First-principles data

At the DFT (LDA) level, the (11-20) surface of CdCN2 (space group R-3m) (15.9 Å film) (remark: doubtful: it includes the strain energy of another functional's geometry) shows a surface formation energy of 0.59 J/m².

According to DFT (r2SCAN), the (110) surface of Zr3TiMo2N6 (space group C2/m) (8.9 Å film) has a surface formation energy of 1.43 J/m².

At the BEEF-vdW level, a (110) slab of tetragonal ordered CoIn0.2Al0.8 (space group #123) (8.0 Å thick layer) (remark: doubtful: it includes the strain energy of another functional's geometry) shows a surface formation energy of 1.96 J/m².

At the EAM (force field) level, a (111) slab of L12-ordered AgCu3 (8.6 Å thick layer) shows a surface formation energy of 1.25 J/m².

According to PET-MAD-S 1.6 (machine-learned potential), the (110) surface of PdAl4Si (space group I41/amd) (6.3 Å film) has a surface formation energy of 1.19 J/m².

According to HISS, a (110) slab of orthorhombic K3NbSe2Te2 (space group #42) (16.2 Å thick layer) (remark: doubtful: it includes the strain energy of another functional's geometry) has a surface formation energy of 0.17 J/m².

According to r2SCAN+SOC, a (11-20) slab of rhombohedral BaAgZn2 (space group #160) (11.2 Å thick layer) has a surface formation energy of 0.70 J/m².

According to DFT (PBEsol), a (100) slab of tetragonal MgZn2Al2 (space group #139) (11.6 Å thick layer) has a surface formation energy of 1.12 J/m².

At the DFT (PBEsol) level, a (001) slab of orthorhombic K2TlBr3 (space group #71) (13.9 Å thick layer) shows a surface formation energy of 0.23 J/m².

According to PET-OMAD-S (machine-learned potential), the (010) surface of SrRh2Bi2 (space group P21/m) (9.5 Å film) has a surface formation energy of 0.64 J/m².

According to PBEsol+SOC, the (100) surface of Co2Ni3Al2 (space group C2/m) (3.7 Å film) has a surface formation energy of 2.53 J/m².

At the DFT (PBEsol) level, a (11-20) slab of trigonal Nb2CuCS2 (space group #156) (8.3 Å thick layer) shows a surface formation energy of 1.58 J/m².